Calculated properties

At the DFT (r2SCAN) level, Ni2AuCuIn8 (P422) shows a cell volume per atom of 19.5 Å^3/atom. At the r²SCANh level, RbCrVCl6 (P-31c) (+1.5% biaxial strain in the (0001) plane) shows a magnetic moment of 0.67 μ_B/atom. According to DFT (PBEsol), TaNb2MoAs4 (Pmm2) has a cell volume per atom of 16.8 Å^3/atom. At the DFT (PBEsol) level, VSiC2 (R3m) shows an electronic density of states near the Fermi level (within about 0.2 eV) of 0.532 states/eV per atom, a ⟨v_F⟩ of 2.530 10⁵ m/s, a G_VRH of 94.27 GPa, an E_Hill of 246.3 GPa, an elastic modulus C11 of 402.7 GPa and an elastic modulus C12 of 132.7 GPa.